monoclinic ZrTaVIr3Sn2Bi (space group #8) by r2SCAN, under hydrostatic pressure => bulk modulus under hydrostatic pressure 169 GPa